{"compound": "orthorhombic Hf2Pd5Rh", "space_group": "Pbam", "method": "r²SCAN", "average interband ε₂ between 800 and 2500 nm": 7.5}
{"compound": "cubic LaO6PtRa2", "space_group": "Fm-3m", "method": "r²SCAN", "Curie point temperature [K]": 175, "mean-field ordering temperature [K]": 221, "ΘCW [K]": 221, "magnon energy bandwidth [meV]": 155}
{"compound": "RbSc2InS4", "space_group": "P-6m2", "method": "HSE", "calculated electronic band gap [eV]": 1.85}
{"compound": "tetragonal In3ZnZr12", "space_group": "P4/mmm", "method": "r²SCAN", "E_form [eV per atom]": -0.25}
{"compound": "rhombohedral IOSeU", "space_group": "R3m", "method": "r²SCAN+rVV10", "E_form [eV per atom]": -1.95}
{"compound": "tetragonal As2Cl4F6", "space_group": "P4/n", "method": "r²SCAN+rVV10", "slope of Eg versus pressure [meV/GPa]": 31.0, "calculated band gap volume deformation potential [eV]": -0.51, "calculated hydrostatic deformation potential of the lowest direct gap (dE/d ln V) [eV]": -0.67, "bulk modulus [GPa]": 16.4}
{"compound": "rhombohedral K3Na8Fe(NO3)2(SO4)6·6H2O", "space_group": "R-3", "method": "r²SCAN+U+rVV10", "number of electrons in occupied 3p states per K atom": 6.0, "occupied K 3p band center relative to the valence band maximum [eV]": -10.93, "number of electrons in occupied 3d states per Fe atom": 5.6, "occupied Fe 3d band center relative to the valence band maximum [eV]": -5.86, "number of electrons in occupied 2p states per N atom": 1.8, "occupied N 2p band center relative to the valence band maximum [eV]": -7.46}
{"compound": "triclinic C12H12N4O4Zn", "space_group": "P-1", "method": "r²SCAN+rVV10 shifted to the HSE06 gap", "direct absorption onset at α = 1 μm⁻¹ [eV]": 4.43, "calculated absorption onset energy minus bandgap [eV]": 0.13, "direct absorption onset at α = 10 μm⁻¹ [eV]": 5.63, "α at 589 nm (direct transitions only) [per μm]": 0.00, "η_max of an ideal 0.5 μm thick solar cell (direct transitions only) [%]": 0.0}
{"compound": "inverse Heusler AlCuFe2", "method": "r²SCAN", "local magnetic moment on Cu [μ_B]": 0.07, "local magnetic moment on Al [μ_B]": -0.06}
{"compound": "rhombohedral BiU", "space_group": "R-3m", "method": "r²SCAN+rVV10", "ρλ product along the least favorable axis [×10⁻¹⁶ Ω m²]": 88.9, "charge-current spin polarization Pj [%]": -10}
{"compound": "Rb2U3PuO12", "space_group": "R-3m", "method": "r²SCAN", "electron effective mass m* [mₑ]": 22.00}
{"compound": "monoclinic ordered Mg0.5Zn1.5Pd", "space_group": "C2/c", "method": "r²SCAN", "CIE L*": 82, "colour parameter a*": 5, "CIELAB b*": 11, "C*ab": 12}
{"compound": "monoclinic Ca2CuF8", "space_group": "C2/m", "method": "r²SCAN", "valence-band hole effective mass at an angle of 3° to c [mₑ]": 3.5, "hole effective mass at 3 degrees from the direction perpendicular to the bc plane [mₑ]": 26, "mh* along b [mₑ]": 47}
{"compound": "orthorhombic C8H7BrN4", "space_group": "Pca21", "method": "r²SCAN+rVV10", "effective electron mass in the b direction [mₑ]": 3.6, "electron effective mass along a [mₑ]": 7.0, "electron effective mass along the c axis [mₑ]": 16}
{"compound": "orthorhombic AuTi6Zn5", "space_group": "Cmmm", "method": "r²SCAN", "Fermi-level DOS projected onto Ti 3d orbitals (per eV per Ti atom)": 0.78, "Fermi-level DOS projected onto Au 5d orbitals (per eV per Au atom)": 0.11, "Fermi-level DOS projected onto Zn 3d orbitals (per eV per Zn atom)": 0.014}
{"compound": "monoclinic C10H8IN3NiO", "space_group": "C2/m", "method": "r²SCAN+rVV10", "NN C–H separation [angstrom]": 1.08, "NN O–N separation [angstrom]": 1.17, "NN C–N separation [angstrom]": 1.34, "NN Ni–N separation [angstrom]": 1.61, "NN Ni–I separation [angstrom]": 2.58}